First-principles data

formula, symmetry, case, method, remark, mean distance d_avg of the 4 nearest atoms from the Cd site [Å]
ordered Mg₀.₂₅Cd₀.₇₅O, No. 8, -, DFT (PBE), -, 2.215
CdMgLi₄O₄, No. 12, -, DFT (PBEsol), -, 2.200
CdZn2O3, C2, -, DFT (PBEsol), -, 2.191
V₂CdO₆, No. 12, -, DFT (PBEsol), -, 2.265
Sn₂CdGeO₄, No. 8, -, rev-vdW-DF2, -, 2.245
CdCuO₂, No. 156, on the lattice of CuZnO2, DFT-LDA, doubtful, 2.045